DFT results

compound	method	Bader net charge Q_ads [e]	ΔΦ_ads at an area of 1.07 nm² per adsorbate [eV]	highest harmonic vibrational frequency of the adsorbate [cm⁻¹]
CH3CCHC(CH3)O on Al-terminated RuAl(100)	rev-vdW-DF2	-2.16	0.42	3023